Calculations on Fe3ScO6 (P-1) with r2SCAN+U yield a maximum magnetic moment on an individual atom of 3.92 Bohr magnetons, a saturation magnetization of 0.00 T and an E(lowest non-FM order) − E(FM) of -188 meV per magnetic atom. Calculations on NaCu2TiO4 (I-42m) with DFT-r2SCAN yield a maximum magnetic moment on an individual atom of 0.37 Bohr magnetons, a saturation magnetization of 0.13 T, a Fermi-level spin polarization magnitude of 100 % and an E(lowest non-FM order) − E(FM) of 1 meV per magnetic atom.